Computed values

orthorhombic AgNa2P in Cmcm by AMSET without the carriers' screening of phonons (r2SCAN's bands fitted to HSE06's, with spin-orbit coupling) -> POP share of the total electron scattering rate at 600 K (pure crystal) 98 %, ratio of the maximum n-type power factor along the best axis to the worst-axis power factor at the same carrier concentration (AMSET, 600 K) 7.0, maximum n-type power factor along the best axis at 600 K (AMSET) 25.7 μW/(cm K²), electron conductivity σ_n at 600 K (10¹⁹ electrons/cm³, AMSET) 63 S/cm, electron mobility at n = 10¹⁹ cm⁻³ and 600 K (AMSET) 40 cm²/Vs
monoclinic Lu3LaS6 (30-1) in P2_1/m by r²SCAN -> ionisation energy 6.2 eV
orthorhombic NbI2Cl2 in Immm by r2SCAN+rVV10 -> V/N 30 Å^3/atom
Bi4Te5Se in R-3m by r2SCAN+rVV10 -> V/N 34 Å^3/atom
DyIr2Si2 in P4/nmm, (113) surface by r²SCAN -> surface energy 1.9 J/m2
ScFe10Si2 in Immm by r²SCAN -> elastic shear modulus 87 GPa, E 218 GPa
monoclinic Ga2Ag2Se3S in C2 by r2SCANh (remark: without LO-TO splitting) -> top zone-centre optical mode 347 cm^-1
trigonal VCa2O3 in P-3m1 by r²SCAN -> V/N 12 Å^3/atom
tetragonal BeAg2GeS4 in I-4 by r²SCAN -> theoretical minimum direct energy gap 1.96 eV
MgZn4O5 in Cm, temperature: 300 by HSE06 -> lattice thermal conductivity along the c axis at room temperature (BTE, HSE06) 26.37 W m-1 K-1
tetragonal In3CuP2S2 in P-4m2 by r²SCAN -> high-frequency dielectric constant ε_∞ (r2SCAN) 9.94
cubic AuNi4Nb in F-43m by the bands' velocities (r2SCAN, with PBEsol's spin-orbit correction) -> Drude plasma frequency from r2SCAN, SOC-corrected where applicable 2.13 eV
cubic Zn8TeSe7 in F-43m by strained cells' levels (r2SCAN, without spin-orbit coupling) -> electron deformation potential 5.8 eV
HfTiW4 in F-43m by r²SCAN -> V/N 18 Å^3/atom
tetragonal Ga2Co3Mn3 in P-4m2 by r²SCAN -> largest atom-resolved magnetic moment 3.40 μB, spontaneous magnetization 0.73 T, spin polarization ratio at the Fermi energy (absolute value) 74 %, lowest energy among non-FM spin configurations, referenced to FM -97 meV per magnetic atom
tetragonal Co2TmGe2 in I4/mmm by r²SCAN (remark: 4f moments left out) -> largest atom-resolved magnetic moment 0.80 μB, spontaneous magnetization 0.00 T, spin polarization ratio at the Fermi energy (absolute value) 0.00 %, lowest energy among non-FM spin configurations, referenced to FM -7 meV per magnetic atom